{"formula": "fluorinated bixbyite In2O3(111), with 10.1 F per nm²", "case": "recoil ejection of F from the surface, kick along the outward normal to the F atom, which has 2 F-In bonds to the surface and lies 0.39 Å below the highest atom, 1.78 nm² cell at 0 K, one trajectory after a recoil of 5.52 eV", "xc": "r2SCAN molecular dynamics", "magnetic moment within the F's atomic spheres (at 7.39 fs) [μB]": 0.00, "magnetic moment within the F's atomic spheres (at 15.84 fs) [μB]": 0.00, "magnetic moment within the F's atomic spheres (at 24.3 fs) [μB]": 0.00, "magnetic moment within the F's atomic spheres (at 36.74 fs) [μB]": 0.31, "magnetic moment within the F's atomic spheres (at 51.71 fs) [μB]": 0.45, "magnetic moment within the F's atomic spheres (at 68.7 fs) [μB]": 0.53}
{"formula": "(110)-oriented Si slab terminated with one H per top atom and then given 0.8 F-for-H substitutions per nm²", "case": "recoil ejection of F from the surface, outermost F atom with 1 F-Si bond to the surface, 7.016 eV recoil along the outward surface normal, 1.25 nm² cell, 0 K, single trajectory", "xc": "r2SCAN molecular dynamics", "magnetic moment within the F's atomic spheres (at 6.61 fs) [μB]": 0.00, "magnetic moment within the F's atomic spheres (at 14.26 fs) [μB]": 0.00, "magnetic moment within the F's atomic spheres (at 23.14 fs) [μB]": 0.00, "magnetic moment within the F's atomic spheres (at 33.64 fs) [μB]": 0.37, "magnetic moment within the F's atomic spheres (at 45.64 fs) [μB]": 0.46, "magnetic moment within the F's atomic spheres (at 60.64 fs) [μB]": 0.52}